Calculated properties

Within GGA-PBEsol, Pt5CoAl4 (P4/mmm) is found to have a net spin moment of 0.19 μB per atom. Within r2SCAN meta-GGA, Hf3PbC2 (P63/mmc) is found to have an average DOS within approximately ±0.4 eV of the Fermi level of 0.251 states/eV per atom. Within r²SCAN-L, ZrRuCoAl (F-43m) is found to have a formation energy per atom of -0.62 eV per atom. HfSnS4 (P-4m2) was studied in PET-OMat-S (machine-learned potential), where its lowest optical phonon frequency at Γ (imaginary shown as negative) equals 35.55 cm^-1. MgAu2F8 (I422) was studied in B3PW91, where its computed VBM–CBM gap equals 4.07 eV. Mg4HgS3Se2 (Imm2) was studied in PET-MAD-S 1.6 (machine-learned potential), where its lowest optical phonon frequency at Γ (imaginary shown as negative) equals 32.92 cm^-1. Within GGA-PBEsol, Ni2Co3Fe2 (R3m) is found to have a V/N of 10.6 A^3/atom. Within r2SCAN meta-GGA, CuNi7Sn8 (P-3m1) is found to have an average DOS within approximately ±0.4 eV of the Fermi level of 0.452 states/eV per atom, a Voigt–Reuss–Hill shear modulus of 55.30 GPa, a Hill-averaged Young's modulus of 144.0 GPa, a c11 of 173.8 GPa, a c12 of 102.0 GPa and a c13 of 84.00 GPa.